Simulation summary

alpha-Al2O3 (R-3c), Cl on O's site next to Ga on Al's site, charge 0, spin 1/2, about C1 symmetry, nucleus: O with 3 Al at 1.81 to 1.93 Å and 1 Ga at 1.90 Å, 1.9 Å from the atom with the most spin; r2SCAN on HSE06 geometries (remark: this charge is never the stable one; in a test radical the isotropic part was over 25% off the all-electron value); isotropic hyperfine parameter a for ¹⁷O -155 MHz; ¹⁷O anisotropic hfi parameter (A∥ − a)/2 -19.4 MHz
monoclinic HfO2, complex of Nb on the Hf site and Zr on the Hf site, charge -1, spin 1, about C1 symmetry, nucleus: O with 1 Zr at 1.99 Å, 1 Hf at 2.07 Å and 1 Nb at 2.12 Å, 2.12 Å from the atom with the most spin; DD-PBE0 on HSE06 geometries; isotropic hyperfine parameter a for ¹⁷O 3.25 MHz; ¹⁷O anisotropic hfi parameter (A∥ − a)/2 -1.37 MHz; quadrupolar coupling constant χ of oxygen-17 -1.33 MHz; net spin within the atom's Voronoi cell 0.072 electrons
monoclinic ZrO2 (P21/c, monoclinic), complex of Al on the Zr site and La on the Zr site, charge -1, spin 1/2, about C1 symmetry, nucleus: O with 1 Al at 1.88 Å, 1 O at 2.12 Å, 1 Zr at 2.15 Å and 1 La at 2.50 Å, with the most spin; r2SCAN on HSE06 geometries (remark: this charge is never the stable one; in a test radical the isotropic part was over 25% off the all-electron value); isotropic hyperfine parameter a for ¹⁷O -89.5 MHz; ¹⁷O anisotropic hfi parameter (A∥ − a)/2 -77.7 MHz
HfZrO4 (Pc, monoclinic), Ag on the Hf site, polar orthorhombic phase, Hf and Zr in alternate (001) planes, charge +1, spin 1, about C1 symmetry, nucleus: O with 2 Zr at 2.18 to 2.27 Å, 1 Hf at 2.24 Å, 1 O at 2.35 Å and 1 Ag at 2.52 Å, with the most spin; PBEsol on HSE06 geometries (remark: a lower, rearranged state exists); isotropic hyperfine parameter a for ¹⁷O -13.2 MHz; ¹⁷O anisotropic hfi parameter (A∥ − a)/2 -41.2 MHz; quadrupolar coupling constant χ of oxygen-17 -8.47 MHz; net spin within the atom's Voronoi cell 0.543 electrons